Calculations on the orthorhombic CoPt<sub>3</sub>O<sub>6</sub> (021) surface (Cmmm, orthorhombic) (terminated by 2 O, with O beneath) with r2SCAN+U yield a surface energy of 1.4 J/m2.
With r²SCAN, we obtain for the tetragonal SrIn<sub>4</sub> (001) surface (I4/mmm, tetragonal) (Sr-terminated, with In beneath) a work function of 2.6 eV.